## UMgSn in P4/nmm, tetragonal
PBE results
largest atomic moment: 2.75 μB
magnetisation: 0.56 T
size of the spin polarisation at Fermi level: 66 %
lead of parallel spins over the best other order: 42 meV per magnetic atom

## CrSbS in P213
r²SCAN results
largest atomic moment: 2.92 μB
magnetisation: 0.58 T
lead of parallel spins over the best other order: 36.5 meV per magnetic atom